Compound; Case; Functional; Remark; Result
β-ZrF4(100) with one added ZrF4 unit; added Zr atom (originally bonded to 6 F) carrying 1 PEt3, 1.54 nm² cell; r2SCAN+rVV10; a state may be metastable; "Bader partial charge on the zirconium atom 2.76 e; net Bader charge of all ligands 0.26 e; outward movement of the Zr atom -0.04 Å; smallest bond length linking the zirconium atom to the surface 1.97 Å; number of remaining Zr–surface bonds 4"
β-ZrF4(100) bearing one additional ZrF4 unit; added Zr atom (originally bonded to 6 F) carrying 4 HCOO (the surface has 4 F fewer), surface area of 1.54 nm² per cell; r2SCAN+rVV10; -; "Bader partial charge on the zirconium atom 2.83 e; net Bader charge of all ligands -2.63 e; outward movement of the Zr atom 0.45 Å; smallest bond length linking the zirconium atom to the surface 2.09 Å; number of remaining Zr–surface bonds 2"
orthorhombic Sb2Se3; Sb-site Zr, substitutional on Wyckoff letter c (multiplicity 4), selenium coordination number 5, mean neighbour distance 2.84 Å; r2SCAN+rVV10; -; "Q_Bader(Zr), q = +1 2.02 e; Q_Bader(Zr), q = -1 2.00 e"